crystal, space group, theory, remark, result
BaCo2(PO4)2, "R-3, rhombohedral", r2SCAN+U, the magnetic order is undecided, max. atomic moment 2.63 μ_B; Js 0.44 T; energy advantage of parallel spin alignment over the best alternative arrangement 0.0 meV per magnetic atom
Li2CuO3, "C2/m, monoclinic", r2SCAN+U, the magnetic order is undecided, max. atomic moment 0.58 μ_B; Js 0.23 T; abs((N_↑ − N_↓)/(N_↑ + N_↓)) at EF 100 %; energy advantage of parallel spin alignment over the best alternative arrangement 3 meV per magnetic atom